Task: estimate the HISS result for a neutral Mo vacancy (next to 2 Mo and 6 Nb) in Nb3Mo5 (Im-3m) (32-atom cell).
Answer: density of states within about 0.4 eV of the Fermi level 0.558 states/eV per atom

Q: What does GGA-PBEsol give for Hf3Mo2Pd (Cmmm) (remark: without LO-TO splitting)?
A: The top optical phonon is 181 cm⁻¹.

Task: estimate the HSE result for the BaCuSr2 (11-20) surface (R-3m) (film thickness 10.9 Å) (remark: doubtful: it includes the strain energy of another functional's geometry).
Answer: surface energy 0.42 J/m²

Task: estimate the DFT-LDA result for the Ir2V (101) surface (I41/amd) (film thickness 3.7 Å).
Answer: density of states within about 0.2 eV of the Fermi level 0.816 states/eV per atom and largest spin moment on one atom 0.002 μB